TiW3Si8 [Immm] | DFT (PBE) | enthalpy of formation -0.37 eV atom⁻¹
HgZnGaSb2 [P2/m] | DFT (PBE) | enthalpy of formation 0.14 eV atom⁻¹
Cd2AsCl [R3m] | PET-OMat-S (machine-learned potential) | enthalpy of formation -0.46 eV atom⁻¹
W2NiAl5 [P4/mmm] | MACE-MPA-0 (machine-learned potential) | enthalpy of formation -0.14 eV atom⁻¹
MoSeO6 [Pmn21] | DFT (LDA) (remark: doubtful: it includes the strain energy of another functional's geometry) | enthalpy of formation -1.21 eV atom⁻¹
Cd2HgS2Se [P3m1] | PET-MAD-S 1.6 (machine-learned potential) | enthalpy of formation -0.60 eV atom⁻¹
TaHf2NbSi4 [Pmmm] | PET-MAD-S 1.6 (machine-learned potential) | enthalpy of formation -0.34 eV atom⁻¹
GeSi5C6 [P3m1] | PET-OMat-S (machine-learned potential) | enthalpy of formation -0.15 eV atom⁻¹
TiNbS3Se [P3m1] | optB88-vdW | enthalpy of formation -1.25 eV atom⁻¹
Y2PdZnSn4 [P4/mmm] | DFT (PBEsol) | enthalpy of formation -0.59 eV atom⁻¹
Sn2ZrSiO6 [Amm2] | DFT (r2SCAN) | enthalpy of formation -2.42 eV atom⁻¹
ordered Sn0.625Si0.375 [P-43m] | DFT (PBEsol) | enthalpy of formation 0.13 eV atom⁻¹
BaSrMn2O6 [P-6m2] | DFT (r2SCAN) (remark: not the ground state; doubtful: it includes the strain energy of another functional's geometry) | enthalpy of formation -2.59 eV atom⁻¹
ordered RbI0.5Br0.5 [P4/mmm] | PBE+D3 | enthalpy of formation -1.92 eV atom⁻¹
Cd2SnO4 [Fd-3m] | DFT (PBE) | enthalpy of formation -1.22 eV atom⁻¹
BaPdO2 [P4/mmm] | MACE-MPA-0 (machine-learned potential) | enthalpy of formation -1.64 eV atom⁻¹